Simulation summary

* Bi₃OSe₃ (space group P6₃/m): r²SCAN+rVV10 cell volume per atom 28.0 Å^3/atom